Simulation summary

At the r²SCAN+rVV10 level, HfIrAg (Cmcm) shows an average DOS within approximately ±0.2 eV of the Fermi level of 0.386 states/eV per atom.